Calculated properties

Calculations on the (112̄0) surface of TiW₂ intermetallic [P3̄m1] (4.4 Å film) with DFT-PBE yield an electron work function of 4.57 eV. Calculations on the (1 0 0) surface of Co₂ZrSi₂ (cobalt zirconium silicide) [I4/mmm] (3.7 Å film) with DFT-PBEsol yield an electron work function of 4.71 eV.